1. Ge0.22Te0.65Se0.13 glass: r2SCAN+rVV10 (remark: a learned potential made the glass) density ρ 5.276 g/cc, modulus of elasticity in tension 18.3 GPa, average atomic coordination 2.52, mean bond distance 2.645 angstrom, formation energy relative to the pure elements 0.0283 eV per atom
2. Nb0.77Ti0.23O2.39 glass: r2SCAN+rVV10 (remark: a learned potential made the glass) density ρ 4.301 g/cc, modulus of elasticity in tension 80.3 GPa, average number of nearest neighbors per cation 5.63, mean bond distance 1.955 angstrom, formation energy relative to the pure elements -2.93 eV per atom